DFT results

At the GGA-PBEsol level, the (100) surface of Mg5In2Ga intermetallic (#139) (6.7 Å film) shows a work function of 3.84 eV.

At the GGA-PBEsol level, the (010) surface of Ru3NiAl6 (Amm2) (8.6 Å film) shows a surface energy of 1.94 J/m².

According to HSE12, the (100) surface of Nb2Te3 (niobium telluride) (#12) (18.6 Å film) has a density of states within about 0.2 eV of the Fermi level of 0.318 states/eV per atom.

At the GGA-PBEsol level, the (110) surface of Pd4Cu5 intermetallic (#139) (11.3 Å film) shows a surface energy of 1.84 J/m².

According to GGA-PBEsol, Hf3Rh2Co intermetallic (#123) has an energy of formation of -0.67 eV per atom.

At the MACE-MPA-0 (machine-learned potential) level, the (110) surface of BaCa3Se4 (P4/mmm) (6.1 Å film) shows a surface energy of 0.29 J/m².

At the TM level, a neutral Sn-site vacancy (VSn) (next to 1 Ge, 1 Si and 2 Sn) in Sn3Ge2Si7 (#8) (36-atom cell) shows a density of states within about 0.4 eV of the Fermi level of 0.136 states/eV per atom.

According to r²SCAN+rVV10, neutral antisite Si on the Ge sublattice (SiGe) in GeSi2 (#141) (30-atom cell, Ge-rich) (remark: doubtful: it includes the strain energy of another functional's geometry) has a defect formation energy of -0.03 eV.